{"formula": "gas-phase reaction NbCl4I → NbCl4 + I", "xc": "CCSD(T)//PBE0-D3(BJ)", "remark": "not checked against measurements", "bond dissociation enthalpy at 298 K [kJ mol⁻¹]": 143.5}
{"formula": "the gas-phase reaction Cu(hfac)(N2) → Cu(hfac) + N2", "case": "hfac: hexafluoroacetylacetonato", "xc": "ωB97M(2)//PBE0-D3(BJ)", "remark": "this method missed its lab check", "bond dissociation enthalpy at 298 K [kJ mol⁻¹]": 93.3}